Pca2_1 ZrO2:(Gd,Si) with 6.25% Gd and 3.12% Si on the cation sublattice and 1.56% charge-compensating V_O on the O sublattice, stress-free, one quasi-random Zr29Gd2SiO63 cell, single domain, axis 1 the long one and 3 along the polarization as counted from fluorite by hybrid DFT (HSE06) (remark: not checked against measurements) → piezoelectric strain coefficient d31 -0.9 pm/V, piezoelectric strain coefficient d32 -2.2 pm/V, piezoelectric strain coefficient d15 1.8 pm/V, piezoelectric strain coefficient d24 12.3 pm/V
HI on 2×1-reconstructed Si0.5Ge0.5(100) with both atoms of each dimer capped by one H, coverage 0.82 per nm², intact by HSE06-D3//r2SCAN+rVV10 (remark: not checked against measurements; one random arrangement of the alloy) → E_ads (negative for stable adsorption) -0.33 eV
In-Ga-Zn oxide (amorphous, 2:1:2 metal atomic ratio), O atom (neighbours Zn at 1.93 Å (which has 4 O), In at 2.09 Å (5 O), In at 2.14 Å (6 O); 2.01 Å from the defect) at an O vacancy (charge +2; the missing O was bonded to 2 In and 2 Zn; nearest metals Zn at 1.8 Å, In at 2.3 Å, Zn at 2.9 Å, In at 2.9 Å and Zn at 3.2 Å) by HSE06 on r2SCAN geometries (remark: such values missed their lab check; a learned potential made the glass) → NQCC C_Q for ¹⁷O 6.45 MHz, η_Q 0.29
elementary step MoCl4* → MoCl3* + Cl* on O-covered Mo(110) with 10.7 preadsorbed O atoms per nm², 1.12 nm² cell by harmonic transition-state theory on RPBE//rev-vdW-DF2 (remark: the layer has a lower arrangement that the search missed; may be too fast, as any rise to the separated fragments isn't counted) → log₁₀ of the reaction probability per gas-surface collision at 300 °C, without blocking by the layer -4.6